First-principles data

SrSn2Se3 (Pmc21), (010) surface, 11.0 Å film by PET-OMAD-S (machine-learned potential) -> surface energy 0.4 J/m²
trigonal PdNi3GeSi (11-20) (P3m1, #156), t_film = 5.9 Å by r2SCAN -> surface energy 1.6 J/m²